1. amorphous HfO2 with 6.7 OH per nm², reaction O-H* + Hf(NEtMe)4 → O-Hf(NEtMe)3* + HNEtMe (Hf(NEtMe)4 = tetrakis(ethylmethylamido)hafnium) at a full inhibitor layer of ethanol (bound by EtOH + OH* → C2H5O* + H2O; 5.9 per nm²), less one molecule per cell,, 1.19 nm² cell, gas at 10 Pa: transition-state theory on HSE06-D3(BJ)//r²SCAN+rVV10 (remark: not checked against measurements; crowded by its periodic images; one patch of a glass that a learned potential made; with estimated vibrations) log10 of the rate constant of the reaction from the adsorbed state in s⁻¹ (250 °C) -12.6